{"compound": "bare Pnma-NiSi(010) (shortest cell edge along b)", "system": "surface Ni atom (bonded to H and 5 Si, and to Si of the adsorbate; 0.2 Å above the adsorbate-free surface's top heavy atom) beside reacted SiH3Cl (split into SiH3 (on Ni and Si) and Cl (on Si)), θ = 0.89 nm⁻²", "method": "RPBE ΔSCF on r²SCAN+rVV10 geometries", "remark": "its lab check passed, but had no case like this; the thin slab distorts; the surface is metastable, as it has a lower form; its calibration, in a metal, may not carry over; other products may be lower", "binding energy of the Ni 2p3/2 photoemission line (zero at the Fermi level, calibrated using one measured line) [eV]": 853.15}
{"compound": "pristine NiAl(110)", "system": "surface Ni atom (bonded to 6 Al and 4 Ni, and to C and S of the adsorbate; 0.1 Å below the adsorbate-free surface's top heavy atom) beside intact adsorbed COS, θ = 1.08 nm⁻²", "method": "r²SCAN ΔSCF on r²SCAN+rVV10 geometries", "remark": "its lab check passed, but had no case like this; at best metastable, as a reacted form is lower", "binding energy of the Ni 2p3/2 photoemission line (zero at the Fermi level, calibrated using one measured line) [eV]": 852.58, "Ni 2p3/2 BE shift from the substrate signal [eV]": -0.29, "ΔBE_initial(Ni 2p3/2) vs. substrate peak [eV]": -0.23, "Ni 2p3/2 final-state shift vs. the substrate line [eV]": -0.06}